Computed values

aqueous Ge-O scission with H3PO4 as the etching species (Ge(OH)3-OSiH3 cluster for SiGe oxide), associative pathway, 4 additional explicit waters, etchant concentration 1 mol/L by ωB97M-V/SMD//B3LYP-D4 (remark: this method missed its lab check) => ΔG of the reactant complex vs. separated reactants (25 °C) 29.4 kJ/mol, relative Gibbs energy of TS1 (Ge-O formation, 25 °C, separated reactants taken as zero) 41.7 kJ/mol, ΔG(INT1, adduct) at 25 °C relative to separated reactants 24.4 kJ/mol, ΔG of TS2 vs. separated reactants (H transfer, 25 °C) 43.4 kJ/mol, Gibbs energy ΔG of the 2nd intermediate (addition complex) relative to the infinitely separated reactants at 25 °C 42.8 kJ/mol, Gibbs energy ΔG of the Ge–O bond-breaking transition state TS3 at 25 °C referenced to infinitely separated reactants 49.3 kJ/mol
cubic ordered In0.25Al0.75P [P-43m], C replacing In (C_In), ordered alloy, chemical potentials referenced to the elemental phases by r2SCAN with HSE06 band edges (remark: not checked against measurements) => defect formation energy E^f for a mid-gap Fermi level 4.40 eV, most stable charge state with the Fermi level at midgap 1 e
Zn-Sn co-doped wurtzite AlN with 12.5% Zn and 12.5% Sn on the cation sites, zero external stress, single Al36Zn6Sn6N48 SQS cell, lowest-lying free (unconstrained) switching path found, 48-f.u. cell by r2SCAN+rVV10 => V‡ per cation site 22.59 Å^3, (c/a)_TS 1.616, theoretical energy band gap (at the transition state) 1.65 eV
orthorhombic NiSi [Pnma], H-O pair (interstitial H and O off-centre on a vacant Ni site), MnP-structured host, 96-site supercell, separation 2.02 Å, disjoint first-neighbour shells, local environment of H: 1 Ni, 2 Si and of O: 3 Si by r2SCAN => change in relaxation volume upon pair formation -0.2 Å^3, greatest distance moved by a host atom 0.37 Å, partial charge on hydrogen from Bader analysis -0.40 e, nearest H–Ni separation 1.54 Å, partial charge on oxygen from Bader analysis -1.73 e, nearest O–Si separation 1.74 Å
bixbyite In2O3 [Ia-3], interstitial N atom (N_i), charge +2, spin 1/2, about C1 symmetry, nucleus: In with 5 O at 2.08 to 2.20 Å, 3.49 Å from the atom with the most spin by r2SCAN on HSE06 geometries (remark: the isotropic part lacks core polarization) => Fermi contact hyperfine parameter a of ¹¹⁵In 15.5 MHz, anisotropic ¹¹⁵In hyperfine interaction constant b (A∥ = a + 2b) 1.71 MHz
monoclinic HfO2, Pd replacing Hf (Pd_Hf), spin magnetic moments of 1 and 0 μB in charge states -1 and -2, respectively, metastable in charge state -1 by HSE06 + one-dimensional multiphonon theory (remark: the carrier changes its orbital on the way; the host also self-traps holes; from an extrapolated curve; other routes probably dominate; such values missed their lab check badly, and real capture can be far faster) => hole trapping cross-section at 150 K, direct multiphonon mechanism, trap charge -2 before capture 3e-15 cm²
zinc-blende GaP [F-43m], Pt on Ga's site, charge -2, spin 1/2, about Cs symmetry, nucleus: P with 1 Pt at 2.32 Å and 3 Ga at 2.33 to 2.34 Å, 2.32 Å from the atom with the most spin by r2SCAN on HSE06 geometries (remark: the isotropic part lacks core polarization) => A_iso(³¹P) 431 MHz, ³¹P anisotropic hyperfine coupling constant b (A∥ = a + 2b) 55.4 MHz
wurtzite BeO, Pt diffusing interstitially, path: the lowest for long-range travel within one plane, charge 0 by PBEsol (remark: a rival form or path lies close; not checked against measurements) => volume of migration, defined as +∂E_m/∂p -0.5 Å^3, biaxial strain sensitivity of the activation energy for migration, (001) plane, tension positive 76 meV/%, min. dE_m/dε over orientations (uniaxial stress ∥ [100], tensile ε > 0) 10 meV/%, (∂E_m/∂ε)_max over orientations, uniaxial stress along [100], tension positive 46 meV/%
amorphous InGaZnO4 network, reaction In-O + NH3 → In-NH2 + H-O of one molecule with one In-O bond, for the bond with the lowest-energy transition state found by PBE0-D3(BJ) on r2SCAN+rVV10 geometries (remark: barely checked against measurements; a learned potential made the glass; probably about 0.2 eV too low, to judge by coupled cluster on molecules; the search is unsure in glasses with a metal; includes the molecule's move from another atom, where it may react more easily) => E_a (from the molecule's lowest state next to the bond) 0.34 eV
amorphous In-Ga-Zn oxide (In:Ga:Zn = 1:1:2), In atom (bonded to 5 O and 1 H; to 6 O without the defect; 2.02 Å from the defect) at an O vacancy with one H 4.3 Å away (charge -1; as H on metal; the missing O was bonded to 2 In and 2 Zn; the metals nearest to the vacant site are In at 1.7 Å, Zn at 1.9 Å, Zn at 2.0 Å, Zn at 2.6 Å and Zn at 3.3 Å) by r2SCAN (remark: not checked against measurements; a learned potential made the glass; it may ionize in a larger cell; metals trap two of the electrons, and in HSE06 such forms are almost never as stable as charge +1; includes a lasting rearrangement of the glass; without the cell's charged background, about 0.2 eV higher per unit of positive charge; with the core hole its sign may differ) => In 1s XPS binding energy shift (initial-state approximation) referenced to the mean of all In sites in the defect-free film 0.52 eV, defect-induced initial-state shift in the In 1s binding energy of the same atom 0.12 eV
additional C atom in a-TiN, one cell, TS of the lowest-barrier percolation pathway, neighbors N–1.44 Å, Ti–2.00/2.08/2.24/2.26/2.35 Å, ZPE neglected by PBEsol on rescaled r2SCAN geometries (remark: not checked against measurements; a site's energy may be too low, if the glass itself settled; a most stable site has a host atom moved to another place, and a lower one may have been missed; for H in metallic glasses such barriers are mostly above the measured ones; a learned potential made the glass) => activation energy of the diffusion coefficient 3.47 eV
bare C54-TiSi2(001), F atom (bonded to Si) of intact adsorbed SiF2, coverage 0.64 per nm² by RPBE ΔSCF on r2SCAN+rVV10 geometries (remark: its lab check passed, but had no case like this; the thin slab distorts; the surface is metastable, as it has a lower form; a bond of the surface opens) => BE(F 1s) relative to the Fermi edge with single-line experimental calibration 685.90 eV
zinc-blende Si0.5Ge0.5, vacancy-B pair (V_Si–B_Ge), an ordered alloy, charge 0, C3v symmetry, local vibrational mode: the highest of 3, 2-fold degenerate by PBEsol at r2SCAN's lattice (remark: may depend on the cell's size and k-points) => vibrational frequency in the harmonic approximation 689 cm^-1
alpha-Al2O3, Ta replacing Al (Ta_Al), charge -1, spin 3/2, about C3 symmetry, nucleus: Al with 6 O at 1.87 to 1.99 Å, 2.69 Å from the atom with the most spin by DD-PBE0 on HSE06 geometries => ²⁷Al quadrupolar coupling constant 1.91 MHz, spin-up minus spin-down electron count in the atom's Voronoi cell 0.019 electrons
hcp-Ru Σ7 (0001) twist GB with Sn at the boundary, 0.75 at/nm² of solute by RPBE (remark: the same calculation in r2SCAN missed its lab check) => solute segregation energy from its most stable site in bulk Ru to the most favourable segregation site (negative for exothermic segregation) -0.72 eV
SiO2(101) (α-cristobalite, 4.9 single silanols/nm²), reaction Sn-O-H* + SiH3(NiPr2) → Sn-O-SiH3* + HNiPr2 (next cycle's ligand exchange; following O-H* + SnCl4 → O-SnCl3* + HCl and then O-SnCl3* + H2O → O-SnCl2(OH)* + HCl and then O-SnCl2(OH)* + H2O → O-SnCl(OH)2* + HCl and then O-SnCl(OH)2* + H2O → O-Sn(OH)3* + HCl; the grafted Sn is bonded to one O and one OH of the surface), simulation box cross-sectional area: 1.63 nm2 by HSE06-D3(BJ)//r2SCAN+rVV10 with a ωB97M-V cluster correction (remark: r2SCAN+rVV10 missed its lab check on barriers; a barrierless path may exist; other bonds change too; the starting surface has a lower form) => reverse activation energy (largest rise from a minimum to a saddle point) 1.45 eV, overall energy barrier including desorption (largest rise from any state to a subsequent one) 0.88 eV